{"compound": "Mo₂CrTaN₄", "space_group": "#164", "method": "MACE-MPA-0 (machine-learned potential)", "lowest optical phonon frequency at Γ (imaginary shown as negative) [1/cm]": 100.0}
{"compound": "C3Br3N3", "space_group": "C2/c", "method": "HSE06+D3(BJ)", "lowest optical phonon frequency at Γ (imaginary shown as negative) [1/cm]": 13.86}
{"compound": "TaNbW₆", "space_group": "#65", "method": "HSE06", "lowest optical phonon frequency at Γ (imaginary shown as negative) [1/cm]": 146.7}
{"compound": "UIr₂Ge₂", "space_group": "#139", "system": "(001) plane strained biaxially by +3%, remaining dimensions unchanged", "method": "CHGNet 0.3.0 (machine-learned potential)", "remark": "not the ground state", "lowest optical phonon frequency at Γ (imaginary shown as negative) [1/cm]": -37.68}
{"compound": "V5MnFe4", "space_group": "P4/mmm", "method": "rVV10", "lowest optical phonon frequency at Γ (imaginary shown as negative) [1/cm]": 74.49}
{"compound": "Sr₂CuO₂ClI", "space_group": "#107", "method": "PET-OMat-S (machine-learned potential)", "lowest optical phonon frequency at Γ (imaginary shown as negative) [1/cm]": 58.43}
{"compound": "CuGe2As3", "space_group": "Cc", "method": "MACE-MPA-0 (machine-learned potential)", "lowest optical phonon frequency at Γ (imaginary shown as negative) [1/cm]": 44.96}
{"compound": "Ru₃Rh₂NiAl₂", "space_group": "#123", "method": "PET-OMat-S (machine-learned potential)", "lowest optical phonon frequency at Γ (imaginary shown as negative) [1/cm]": 85.58}
{"compound": "Zr₂Ta₂Ge₃", "space_group": "#12", "method": "PET-OMAD-S (machine-learned potential)", "lowest optical phonon frequency at Γ (imaginary shown as negative) [1/cm]": 76.38}
{"compound": "Mg2SnTe3", "space_group": "P-3m1", "method": "MACE-MPA-0 (machine-learned potential)", "lowest optical phonon frequency at Γ (imaginary shown as negative) [1/cm]": 48.97}
{"compound": "V₄Al", "space_group": "#69", "method": "PET-OMat-S (machine-learned potential)", "lowest optical phonon frequency at Γ (imaginary shown as negative) [1/cm]": 74.15}
{"compound": "RuPt₆Ni", "space_group": "#123", "method": "PBEsol", "lowest optical phonon frequency at Γ (imaginary shown as negative) [1/cm]": 86.56}